Calculated properties

ThKRb₃Se₄ (P1, no. 1) / SevenNet-0 (machine-learned potential) / formation energy referenced to the C2/m phases of K₄ThSe₄ and Rb₄ThSe₄ 2.390 meV atom⁻¹